{"formula": "HfO2", "sg": "Pca21", "case": "W on Hf's site, net spin 2 μB at charge -2 and 1 μB at charge -3", "xc": "r²SCAN", "remark": "one charge is never the lowest (negative U); such values missed their lab check", "free-to-bound emission linewidth at 0 K (hole capture in charge state -3) [eV]": 0.41}
{"formula": "diamond cubic silicon", "case": "substitutional germanium dopant neighboring a substitutional zinc dopant, net spin 1 μB at charge -1 and 0 μB at charge -2", "xc": "r²SCAN", "remark": "such values missed their lab check", "free-to-bound emission linewidth at 0 K (electron capture in charge state -1) [eV]": 0.11, "free-to-bound emission linewidth at 0 K (hole capture in charge state -2) [eV]": 0.05}
{"formula": "4H-SiC", "sg": "P63mc", "case": "vacancy of C next to interstitial H, on the quasi-cubic site of C, net spin 0 μB at charge +1 and 1 μB at charge 0", "xc": "HSE06", "remark": "such values missed their lab check", "free-to-bound emission linewidth at 0 K (electron capture in charge state +1) [eV]": 0.38, "free-to-bound emission linewidth at 0 K (hole capture in charge state 0) [eV]": 0.39}
{"formula": "HfZrO4", "sg": "Pc", "case": "N on O's site, on the O site with 2 Hf + 2 Zr neighbours at a mean 2.19 Å, net spin 0 μB at charge +7 and 1 μB at charge +6, in a metastable form at charge +6", "xc": "r²SCAN", "remark": "it has rearranged away from the named sites; one charge is never the lowest (negative U); an unsure charge correction; a lower structure may be missing; the host also self-traps holes; such values missed their lab check", "free-to-bound emission linewidth at 0 K (hole capture in charge state +6) [eV]": 0.54}